r2SCAN+rVV10 run on wurtzite Al0.67Sc0.33N(0001) film sandwiched between N-terminated HfN(111) electrodes under short-circuit conditions, ordered-alloy slab of 8 cation planes, minority cations forming zigzag chains, NaCl-structure HfN strained to fit the slab, abrupt single-domain approximation, interface where the polarization points into the slab (remark: not checked against measurements; an electrode reconstructed) finished: areal density of contacts from the film's N to the electrode's Hf = 7.2 per nm², shortest length of contacts from the film's N to the electrode's Hf = 2.06 Å, mean length of contacts from the film's N to the electrode's Hf = 2.06 Å, areal density of contacts from the film's Al to the electrode's Hf = 14.5 per nm², shortest length of contacts from the film's Al to the electrode's Hf = 3.29 Å, mean length of contacts from the film's Al to the electrode's Hf = 3.32 Å